DD-PBE0 on HSE06 geometries run on Si, substitutional Te dopant next to a substitutional Se dopant, charge +1, spin 1/2, about C3v symmetry, nucleus: Si with 4 Si at 2.34 to 2.36 Å, 5.79 Å from the atom with the most spin, mean of 3 alike (remark: probably depends on the cell's size; sensitive to the k-mesh; the isotropic part lacks core polarization) finished: Fermi-contact hyperfine coupling a for silicon-29 = -15.1 MHz, anisotropic HF interaction constant b for ²⁹Si (defined by A∥ = a + 2b) = -0.44 MHz
DD-PBE0 on HSE06 geometries run on 4H-SiC, substitutional Re impurity at the Si site, 4H polytype, charge 0, spin 1/2, on the hexagonal site of Si, about Cs symmetry, nucleus: Si with 4 C at 1.88 to 1.89 Å, 3.13 Å from the atom with the most spin (remark: a mean over unlike nuclei or directions; the isotropic part lacks core polarization) finished: Fermi-contact hyperfine coupling a for silicon-29 = -51.7 MHz, anisotropic HF interaction constant b for ²⁹Si (defined by A∥ = a + 2b) = -3.34 MHz
HSE06 run on rutile GeO2 [P42/mnm], As on Ge's site next to Si on Ge's site, charge 0, spin 1/2, about C2v symmetry, nucleus: Si with 6 O at 1.78 to 1.86 Å, part of the defect, 2.86 Å from the atom with the most spin (remark: this charge is never the stable one; the isotropic part lacks core polarization) finished: Fermi-contact hyperfine coupling a for silicon-29 = -17.8 MHz, anisotropic HF interaction constant b for ²⁹Si (defined by A∥ = a + 2b) = 0.26 MHz
r2SCAN on HSE06 geometries run on h-BN, substitutional Si impurity at the B site next to a substitutional Be impurity at the B site, at the measured lattice, charge -1, spin 1/2, about C1 symmetry, nucleus: Si with 3 N at 1.66 to 1.70 Å, part of the defect and with the most spin (remark: this charge is never the stable one; the isotropic part lacks core polarization) finished: Fermi-contact hyperfine coupling a for silicon-29 = -713 MHz, anisotropic HF interaction constant b for ²⁹Si (defined by A∥ = a + 2b) = -57.4 MHz
HSE06 run on quartz (SiO₂) [P3₂21, no. 154], substitutional Os impurity at the Si site, charge +2, spin 1, about C2 symmetry, nucleus: Si with 4 O at 1.58 to 1.72 Å, 3.27 Å from the atom with the most spin, mean of 2 alike (remark: the ground state is unsure; the isotropic part lacks core polarization) finished: Fermi-contact hyperfine coupling a for silicon-29 = -3.91 MHz, anisotropic HF interaction constant b for ²⁹Si (defined by A∥ = a + 2b) = -0.93 MHz
r2SCAN on HSE06 geometries run on beta-Si3N4 [P63/m], Cd on Si's site, charge -1, spin 1/2, about Cs symmetry, nucleus: Si with 4 N at 1.72 to 1.73 Å, 1.73 Å from the atom with the most spin, the lower in isotropic coupling's size of 2 such (remark: the isotropic part lacks core polarization) finished: Fermi-contact hyperfine coupling a for silicon-29 = 27.4 MHz, anisotropic HF interaction constant b for ²⁹Si (defined by A∥ = a + 2b) = 0.53 MHz
r2SCAN on HSE06 geometries run on sinoite (Si₂N₂O), antisite O on the N sublattice next to a substitutional Al impurity at the Si site, charge +1, spin 1/2, about C1 symmetry, nucleus: Si with 1 O at 1.61 Å and 3 N at 1.70 to 1.78 Å, 1.78 Å from the atom with the most spin (remark: the isotropic part lacks core polarization) finished: Fermi-contact hyperfine coupling a for silicon-29 = 21.5 MHz, anisotropic HF interaction constant b for ²⁹Si (defined by A∥ = a + 2b) = 0.23 MHz
DD-PBE0 on HSE06 geometries run on O4 Si1 Zr1 [I4₁/amd, no. 141], substitutional Y impurity at the Zr site, charge +1, spin 1, about C1 symmetry, nucleus: Si with 4 O at 1.60 to 1.66 Å, 3.54 Å from the atom with the most spin (remark: the isotropic part lacks core polarization) finished: Fermi-contact hyperfine coupling a for silicon-29 = 11.7 MHz, anisotropic HF interaction constant b for ²⁹Si (defined by A∥ = a + 2b) = -0.52 MHz
r2SCAN on HSE06 geometries run on zinc-blende Si₀.₅Ge₀.₅, vanadium interstitial defect, an ordered alloy, charge +2, spin 3/2, about Td symmetry, nucleus: Si with 4 Ge at 2.39 to 2.47 Å and 1 V at 2.51 Å, 2.51 Å from the atom with the most spin, mean of 4 alike (remark: the isotropic part lacks core polarization) finished: Fermi-contact hyperfine coupling a for silicon-29 = 17.1 MHz, anisotropic HF interaction constant b for ²⁹Si (defined by A∥ = a + 2b) = -0.07 MHz
PBEsol on HSE06 geometries run on o-HfO₂ [Pca2₁, no. 29], substitutional Zr impurity at the Hf site next to a substitutional Si impurity at the Hf site, charge -1, spin 1/2, about C1 symmetry, nucleus: Si with 3 O at 1.68 to 1.71 Å, part of the defect and with the most spin (remark: the electron may be partly the host's own; the isotropic part lacks core polarization) finished: Fermi-contact hyperfine coupling a for silicon-29 = -1630 MHz, anisotropic HF interaction constant b for ²⁹Si (defined by A∥ = a + 2b) = -51.6 MHz